DFT results

At the r²SCAN level, a neutral interstitial He atom (He_i) in GeSi15 (Amm2, No. 38) (simulation box of 32 atoms) shows a displacement d_max of the most displaced host atom of 0.042 Å.

According to OFR2, a neutral Ca monovacancy (V_Ca) in CaCoNiSi2 (I-4m2, No. 119) (simulation box of 25 atoms) has a density of states N(E) averaged over approximately E_F ± 0.4 eV of 0.645 states/eV per atom.